Calculated properties

- Fe2Se3 (ferric selenide) in R-3c: DFT-LDA density of states within about 0.2 eV of the Fermi level 0.716 states/eV per atom
- Cr7Ge in Pm-3, -1% biaxial strain in the (111) plane: r2SCAN+SOC density of states within about 0.2 eV of the Fermi level 0.760 states/eV per atom
- MoSSc2 in R-3m: SCAN density of states within about 0.2 eV of the Fermi level 0.741 states/eV per atom, mean Fermi velocity 2.664 10⁵ m/s, spin polarisation near the Fermi level -8.75 %, largest spin moment on one atom 0.708 μB
- Al5Cu4Fe in P4/mmm: DFT-LDA density of states within about 0.2 eV of the Fermi level 0.259 states/eV per atom
- TaTiMo5Pd in Immm: MS-B86bl density of states within about 0.2 eV of the Fermi level 0.987 states/eV per atom
- FeIn4 in Im-3m: TPSS (remark: doubtful) density of states within about 0.2 eV of the Fermi level 0.353 states/eV per atom
- GePdTi in P-62m, +2.4% uniaxial strain along [0001]: r2SCAN meta-GGA density of states within about 0.2 eV of the Fermi level 0.540 states/eV per atom, energy relative to the unstrained cell 3.492 meV/atom, uniaxial stress, positive in tension 2.733 GPa
- NaCu2LaP2 in P-3m1: HSE06 hybrid DFT density of states within about 0.2 eV of the Fermi level 0.058 states/eV per atom
- InSc2Se in R-3m, +3% uniaxial strain along [11-20], other dimensions held: r2SCAN meta-GGA density of states within about 0.2 eV of the Fermi level 0.539 states/eV per atom, mean Fermi velocity 3.980 10⁵ m/s, energy relative to the unstrained cell 6.895 meV/atom, uniaxial stress, positive in tension 3.247 GPa
- BeCu2PbSe4 in I-42m: DFT-LDA density of states within about 0.2 eV of the Fermi level 0.398 states/eV per atom
- CoIrNb2 in Pmn21, -1.5% biaxial strain in the (010) plane: DFT (PBEsol) density of states within about 0.2 eV of the Fermi level 0.642 states/eV per atom, energy relative to the unstrained cell 3.541 meV/atom, mean in-plane stress, positive in tension -2.079 GPa
- Ba2LuO6W in Fm-3m: r2SCAN meta-GGA density of states within about 0.2 eV of the Fermi level 0.308 states/eV per atom
- Fe5In in Cmmm: HSE06 hybrid DFT density of states within about 0.2 eV of the Fermi level 0.352 states/eV per atom, spin polarisation near the Fermi level -34.80 %, largest spin moment on one atom 3.137 μB
- N5Nb4 in I4/m: DFT (PBEsol) density of states within about 0.2 eV of the Fermi level 0.208 states/eV per atom
- RhGa2Al6 in P-62m: SCAN density of states within about 0.2 eV of the Fermi level 0.265 states/eV per atom
- CoCuGa2Sr in P4/mmm: optB88-vdW+SOC density of states within about 0.2 eV of the Fermi level 0.415 states/eV per atom
- Al2Co5Ti3 in P4/mmm: MGGAC density of states within about 0.2 eV of the Fermi level 0.357 states/eV per atom, spin polarisation near the Fermi level 73.41 %, largest spin moment on one atom 1.388 μB
- GaIr2W in P4/mmm: rSCAN density of states within about 0.2 eV of the Fermi level 0.329 states/eV per atom, mean Fermi velocity 7.086 10⁵ m/s
- SnTe3 in P4/nmm: MS2 density of states within about 0.2 eV of the Fermi level 0.452 states/eV per atom
- Hf2SSe5Ta in Cm: rev-vdW-DF2 density of states within about 0.2 eV of the Fermi level 0.329 states/eV per atom
- Au2Nb2Ta in I4/mmm: r2SCAN meta-GGA density of states within about 0.2 eV of the Fermi level 0.641 states/eV per atom, shear modulus (Hill average) 67.48 GPa, Young's modulus (Hill average) 181.3 GPa, elastic constant C11 256.6 GPa, elastic constant C12 177.6 GPa, elastic constant C13 146.5 GPa
- Ge3Hg4Si in R3m: r2SCAN meta-GGA density of states within about 0.2 eV of the Fermi level 0.423 states/eV per atom
- Au2GaZn in P63/mmc, at 2.5 GPa: r2SCAN meta-GGA density of states within about 0.2 eV of the Fermi level 0.180 states/eV per atom
- Nb3V2W3 in Immm: HSE06 hybrid DFT density of states within about 0.2 eV of the Fermi level 0.656 states/eV per atom
- AlCo2Si2 in P-3m1, -3% biaxial strain in the (0001) plane: HLE17 density of states within about 0.2 eV of the Fermi level 0.254 states/eV per atom
- S2Se2TiW in P3m1: mBEEF density of states within about 0.2 eV of the Fermi level 0.255 states/eV per atom
- N2NbTa in Cm, at 12 GPa: WC density of states within about 0.2 eV of the Fermi level 0.257 states/eV per atom
- Nb2Se in P4/nmm: r2SCAN+rVV10 density of states within about 0.2 eV of the Fermi level 0.594 states/eV per atom
- CGeSi6 in Amm2, -1.5% uniaxial strain along [001]: optB88-vdW density of states within about 0.2 eV of the Fermi level 0.087 states/eV per atom
- PbZnSe2 in P4/mmm, on the lattice of PbCdSe2: DFT (PBEsol) density of states within about 0.2 eV of the Fermi level 0.235 states/eV per atom, mean Fermi velocity 6.536 10⁵ m/s
- GeInMg2Sr in I4mm, at 3 GPa: DFT (PBEsol) density of states within about 0.2 eV of the Fermi level 0.267 states/eV per atom
- DyNiAl2 in Cmcm: r2SCAN meta-GGA density of states within about 0.2 eV of the Fermi level 0.932 states/eV per atom, spin polarisation near the Fermi level -64.16 %, largest spin moment on one atom 4.837 μB